With one-shot HSE06 on r2SCAN+rVV10 orbitals and geometries, we obtain for a vacuum-separated ZrO₂ (1̄11) slab containing 6 cation layers and constructed from the monoclinic structure (space group P21/c) (bare, doped with 1 La for Zr and 1 interstitial H per 44 Å² cell, dopants in the second cation layer) (remark: the same calculation in r2SCAN+rVV10 missed its lab check) a ΔE_seg referenced to the film's central layers (negative if exothermic) of -0.104 eV per La.